Computed values

1. Cu2Mg2Ba3As4 (#164): TASK m_e* 0.73 mₑ
2. Hg2Mg4S3Se3 (P3m1): DFT-HSE06 m_e* 0.18 mₑ
3. ZnCa2O3 (#164): DFT-PBEsol m_e* 0.37 mₑ
4. Sr2NiPtO6 (P-3m1), on the lattice of Ba2NiPtO6: DFT-HSE06 m_e* 1.40 mₑ
5. SnCdPb3Te5 (#160), biaxially strained by -0.8% in the (0001) plane: DFT-r2SCAN m_e* 0.13 mₑ
6. C4H10NO5Re (Pca21), at 1.5 GPa: HSEsol+SOC (remark: doubtful) m_e* 7.13 mₑ
7. cesium auride (CsAu) (#221), pressurized to 4 GPa: DFT-PBEsol m_e* 0.16 mₑ
8. Na8Mo2N4SO3 (P1), at 2.5 GPa: DFT-r2SCAN m_e* 1.18 mₑ
9. InScSe3 (#10): DFT-HSE06 m_e* 0.32 mₑ
10. KCsI2O6 (#6), biaxially strained by +0.75% in the (001) plane: DFT-r2SCAN m_e* 0.59 mₑ
11. AgRbC2 (#131): PBEsol+D3 m_e* 0.37 mₑ
12. HRhS2 (#31): r2SCAN+rVV10 m_e* 0.34 mₑ
13. CdLiLaAs2 (#156), +1.5% biaxial strain parallel to (0001), zero out-of-plane strain: mTASK m_e* 0.29 mₑ
14. Ag3P11 (#8), pressurized to 1.5 GPa: vdW-DF3-opt1 m_e* 0.49 mₑ
15. SnHg2GeP4 (#82): DFT-HSE06 m_e* 0.05 mₑ
16. GaAlZn2Ag2Te6 (#1): DFT-PBEsol (remark: doubtful: the gap is so narrow that the bands may be inverted) m_e* 0.07 mₑ
17. C18H12Cl4 (#2): DFT (LDA) m_e* 0.57 mₑ
18. AlFeNaH6 (#149), biaxially strained by +0.75% in the (0001) plane: DFT-r2SCAN m_e* 1.09 mₑ
19. MgZn6S6Se (R3m), at 1 GPa: DFT-r2SCAN m_e* 0.20 mₑ
20. cubic YKRb2F6: DFT-PBEsol m_e* 0.53 mₑ
21. CuAgSb2O4 (Pmn21): PBEsol+U m_e* 0.75 mₑ
22. anorpiment (arsenic(III) sulfide): mTASK m_e* 0.99 mₑ
23. PdZr2S6 (#2): MS-B86bl m_e* 0.41 mₑ
24. BiNS2F6 (Cmmm): r2SCAN+D3(BJ) (remark: doubtful) m_e* 1.96 mₑ